SiC (4H polytype, (0001) surface, each top Si singly H-terminated), etch step (*C)3SiH + H(g) → (*C)2SiH2 + *C• (H• breaking the Si-C back bond, from the Si side), 0.98 nm² cell by transition-state theory on RPBE//r²SCAN+rVV10 (remark: r2SCAN+rVV10 missed its lab check on barriers; a lower path may exist; on the hexagonally stacked one of this polytype's two terraces; semilocal DFT tends to lower or remove radicals' barriers) → log10 of the rate of crossing the barrier in s⁻¹ (from the gas at 1 Torr, per free site, 25 °C) -6.5, log10 of the rate of crossing the barrier in s⁻¹ (from the gas at 1 Torr, per free site, 250 °C) -1.6, log10 of the rate of crossing the barrier in s⁻¹ (from the gas at 1 Torr, per free site, 600 °C) 0.9